Calculated properties

AgCu<sub>2</sub>Sb (P-6m2), constrained to the InCu<sub>2</sub>Sb lattice by GGA-PBEsol → average nearest-neighbour interatomic distance 2.590 Å, average of the 6 shortest interatomic distances from the Ag site 2.682 Å